Computed values

1. YIr2Si (I41/amd): DFT-r2SCAN mean Bader basin volume (Y) 14.4 Å³, mean Bader basin volume (Ir) 23.8 Å³, mean Bader basin volume (Si) 9.3 Å³
2. C8H14O4 (P2_1/c): r2SCAN+rVV10 volume 7.9 Å³ per atom
3. NiHf4N2 (Cmcm): DFT-r2SCAN mean interband ε2 from 800 to 2500 nm 29
4. Co5Mn2SiB2 (P4/mbm): DFT-r2SCAN site moments (Mn) 3.39 μB, site moments (Si) -0.07 μB, site moments (B) -0.12 μB
5. IrBaP (Cmce): DFT-r2SCAN interband ε2 (0.5 eV) 15, interband ε2 (0.75 eV) 16, interband ε2 (1 eV) 11, interband ε2 (1.25 eV) 8.3, interband ε2 (1.5 eV) 11, interband ε2 (2 eV) 14
6. CrAgSrSe3 (P2_1/m): DFT-r2SCAN electron density of states mass 1.9 m_e, effective density of conduction states at 300 K 6.4e+19 per cm³, distance to the next conduction band of its spin 0.18 eV, distance to the conduction bottom of the other spin 0.57 eV, hole mass 0.64 m_e, hole density of states mass 0.98 m_e
7. RuSc2P (Amm2): DFT-r2SCAN energy of formation -1.00 eV per atom
8. Sc4Te4Se (C2/m): r2SCAN+rVV10 electrons per atom (filled shells, Se 4p) 4.7, band centre from the Fermi level (filled shells, Se 4p) -5.24 eV